First-principles data

When a F atom occupying an O lattice site (FO) (next to 1 Ga and 2 Ta) in orthorhombic gallium tantalate (#65) (on 1 of 16 sublattice sites) is calculated with DFT-HSE06, the energy of substitution is 0.29 eV. When a Se atom occupying a P lattice site (SeP) (site 2 of 2) in rhombohedral Ga3NP2 (#146) (on 1 of 8 sublattice sites) is calculated with DFT-HSE06, the computed energy gap between occupied and unoccupied states is 0.000 eV.